| compound | space group | case | functional | remark | result |
|---|---|---|---|---|---|
| LiSiB6 | Imma | - | r2SCAN+rVV10 | - | net spin moment 0.00 μB/atom |
| RbPrZnS3 | Pnma | - | r2SCAN+rVV10 | - | density ρ 4.30 g/cm3; energy above the lowest-energy combination of other phases 23 meV atom⁻¹ |
| TiSnF6 | P1 | (0 0 1) surface | DFT (r2SCAN) | - | surface energy per unit area 0.10 J m-2 |
| hafnium selenite | P-3 | - | r2SCAN+rVV10 | - | compression modulus 27 GPa |
| Rb3ReO5 | P21/c | (1 0 1) surface | DFT (r2SCAN) | - | surface energy per unit area 0.19 J m-2 |
| LaNb7O19 | P321 | - | MPB, on r2SCAN with the gap of HSE06 | - | smallest distance between the centers of two waveguides for 633 nm light 792 nm |
| Ba6Hf5TaO17N | Pmmm | - | DFT (r2SCAN) | - | heat of formation -3.48 eV per atom |
| GaAl2F7 | Pmc21 | - | at 0 K, r2SCAN | - | largest clamped electro-optic coefficient 5.05 pm/V; highest ratio of constant-strain n³r to relative permittivity along the field 12.46 pm/V; clamped Pockels figure of merit n³r maximised over direction 172.3 pm/V |
| Re3CN | R-3m | - | DFT (r2SCAN) | - | net spin moment 0.00 μB/atom |
| Ta5Sb4 | I4/m | (1 1 0) surface | DFT (r2SCAN) | - | work function φ 4.04 eV |
| Hf2SnN MAX phase | - | - | DFT (r2SCAN) | - | net spin moment 0.00 μB/atom |
| ThPa2Te3 | Cmcm | (041) surface | r2SCAN+rVV10 | perhaps lowered by a distortion | surface energy per unit area 0.91 J m-2 |
| AgMnVO5 | Pbam | temperature: 300 | Boltzmann equation in r2SCAN+U | without scattering by spins | κ_l,avg at T = 300 K from r²SCAN+U 3.33 W/(m K); smallest principal value of the lattice thermal conductivity tensor at 300 K from the Boltzmann transport equation with r²SCAN+U 2.66 W/(m K); r2SCAN+U Boltzmann-transport phonon thermal conductivity anisotropy factor (highest/lowest direction) at T = 300 K 1.60 |
| Tc5Si3 | I4/mcm | - | DFT (PBEsol) | - | heat of formation -0.44 eV per atom |
| Ba4Ti4(CN2)F22 | P-1 | - | r2SCANh | - | V/N 14.3 Å³ per atom |
| Pt6Sn2B | Fm-3m | - | DFT (r2SCAN) | - | heat of formation -0.24 eV per atom |